DFT results

crystal, system, functional, remark, log10 of the rate constant of the reaction from the adsorbed state in s⁻¹ (250 °C)
"methylated amorphous SiO2 (a model of SiOCH), with 2.8 Si-CH3 and 1.4 OH per nm²", "reaction O-H* + AlHMe2 → O-AlHMe* + CH4 (AlHMe2 = hydridodimethylaluminium), 1.45 nm² cell, gas at 10 Pa", transition-state theory on HSE06-D3(BJ)//r2SCAN+rVV10, r2SCAN+rVV10 missed its lab check on sticking probabilities; one patch of a glass that a learned potential made; the slab may have a lower form; with estimated vibrations, 8.3
amorphous Si3N4 with 4.3 NH2 and 4.3 NH per nm², "reaction N-[C2H6ClSi]* + HfCl4 → N-HfCl3* + [C2H6ClSi]Cl at a full inhibitor layer of dichlorodimethylsilane (bound by SiMe2Cl2 + H* → SiC2H6Cl* + HCl; 2.6 per nm²), 1.16 nm² cell, gas at 10 Pa", transition-state theory on HSE06-D3(BJ)//r2SCAN+rVV10, not checked against measurements; a higher saddle may lie on the way; its edge-sharing tetrahedra may be unusually reactive; one patch of a glass that a learned potential made; the slab has a lower form; with estimated vibrations, -16.6